First-principles data

Calculations on Cu₂Ge₃As₂Te₂ [Cmc2₁] with r2SCAN+rVV10 (remark: only rough, in a semimetal) yield a ratio of the second-greatest to the greatest of the three principal plasma energies of 0.69.

Calculations on Pt₂Ru [P4/nmm] with r2SCAN+rVV10 yield a ratio of the second-greatest to the greatest of the three principal plasma energies of 1, a share of sunlight that a flat surface absorbs of 19 %, a transmittance of daylight through a film 10 nm thick of 12 %, a plasmonic quality −ε1/ε2 at 633 nm of 1.08, a reflectance at 633 nm of 80 % and a contrast of the reflectance between polarisations at 633 nm of 4 points.